When CoNiP in P4/nmm, no. 129 is calculated with N12 (remark: without LO-TO splitting), the highest phonon wavenumber at q = 0 (without LO–TO splitting) is 496 cm^-1.
We ran r²SCAN on ordered Cd0.4Hg0.4Zn0.2Se in Cm, no. 8 (+0.75% biaxial strain in the (001) plane) and found that its longest Cd bond length in the first coordination shell is 2.670 Å and its strain component in the direction normal to (001) is -0.924 %.
We ran GGA-PBEsol on Au5In in R32, no. 155 and found that its bulk modulus is 152 GPa.
When Cs2NaZnF6 in Fm-3m, no. 225 (at 16 GPa) is calculated with OFR2 (remark: doubtful: the average over energy may be far from the value at the Fermi level itself, and can even change the other way), the density of electronic states g(E) within roughly 0.2 eV on either side of the Fermi level is 1.031 states/eV per atom.
We ran HSE on SrMg2Bi2 in Fmmm and found that its calculated energy band gap is 0.4 eV.
We ran HSE on LaAuGa6 in P4/mmm, no. 123 (+1% biaxial strain in the (100) plane) and found that its calculated energy band gap is 0.0 eV.
When L10 IrMn is calculated with HSE, the calculated energy band gap is 0.0 eV.
When ordered Si0.25Ge0.75 in R3m, no. 160 (+3% biaxial strain in the (0001) plane) is calculated with AK13, the calculated energy band gap is 0.6 eV.